hybrid DFT (HSE06) predicts that a neutral copper interstitial in orthorhombic In4CuAg (space group #66) (36-atom supercell, referenced to the pure elements) (remark: doubtful: it includes the strain energy of another functional's geometry) has a ΔEf of 0.74 eV.